intermetallic AgSn2 [#139], neutral C interstitial, supercell of 27 atoms by PBEsol → density of states within about 0.4 eV of the Fermi energy 0.387 states/eV per atom
intermetallic SrCuAl2 [#166], substitutional Ca impurity at the Sr site, 1 out of 8 by HSE06 → density of states within about 0.4 eV of the Fermi energy 0.450 states/eV per atom
intermetallic MnAu5Cu [#123] by PBEsol → density of states within about 0.4 eV of the Fermi energy 0.327 states/eV per atom, maximum site-projected spin moment 4.228 μB
C15 TiCo2 [#227], substitutional Ir impurity at the Co site, 1 out of 16 by HISS → density of states within about 0.4 eV of the Fermi energy 0.796 states/eV per atom